{"formula": "Te2GeO6", "sg": "P21/c", "case": "(010) surface, 13.7 Å film", "xc": "SevenNet-0 (machine-learned potential)", "surface energy per unit area [J m⁻²]": 0.65}
{"formula": "rubidium aluminate", "sg": "Pna21", "case": "(010) slab, film thickness 11.9 Å", "xc": "DFT-PBE", "surface energy per unit area [J m⁻²]": 1.04}
{"formula": "indium metal", "sg": "Im-3m", "case": "(110) slab, film thickness 13.1 Å", "xc": "PET-OMat-S (machine-learned potential)", "surface energy per unit area [J m⁻²]": 0.27, "expt.": "In (I4/mmm): mean surface energy = 0.63 J/m² (generally measured just below melting point)"}
{"formula": "BaSeS3", "sg": "P21/m", "case": "(001) slab, film thickness 6.8 Å", "xc": "PBE+D3(BJ)", "remark": "doubtful: it includes the strain energy of another functional's geometry", "surface energy per unit area [J m⁻²]": 0.38}
{"formula": "Cd2AsCl", "sg": "P3m1", "case": "(11-20) surface, 6.6 Å film", "xc": "DFT-PBEsol", "surface energy per unit area [J m⁻²]": 0.20}
{"formula": "Pb2SnSe3", "sg": "I4/mmm", "case": "(100) surface, 8.6 Å film", "xc": "MACE-MPA-0 (machine-learned potential)", "surface energy per unit area [J m⁻²]": 0.19}
{"formula": "SrCd", "sg": "Pm-3m", "case": "(110) surface, 16.9 Å film", "xc": "r2SCAN+D3(BJ)", "remark": "doubtful: it includes the strain energy of another functional's geometry", "surface energy per unit area [J m⁻²]": 0.68}
{"formula": "YNi2Si2", "sg": "I4/mmm", "case": "(100) slab, film thickness 7.9 Å", "xc": "PW91", "remark": "doubtful: it includes the strain energy of another functional's geometry", "surface energy per unit area [J m⁻²]": 1.76}
{"formula": "hcp elemental silver", "sg": "P63/mmc", "case": "(0001) slab, film thickness 9.7 Å", "xc": "DFT-PBE", "surface energy per unit area [J m⁻²]": 0.72, "expt.": "Ag (Fm-3m): mean surface energy = 1.14 J/m²"}
{"formula": "FeNiB2", "sg": "P21/m", "case": "(010) slab, film thickness 9.0 Å", "xc": "DFT-PBEsol", "remark": "doubtful", "surface energy per unit area [J m⁻²]": 3.31}
{"formula": "ZrTiN2", "sg": "P4/mmm", "case": "(110) surface, 4.4 Å film", "xc": "DFT-PBEsol", "surface energy per unit area [J m⁻²]": 1.55}
{"formula": "ordered AlP0.5Sb0.5", "sg": "P3m1", "case": "(11-20) slab, film thickness 14.3 Å", "xc": "DFT-PBEsol", "surface energy per unit area [J m⁻²]": 0.52}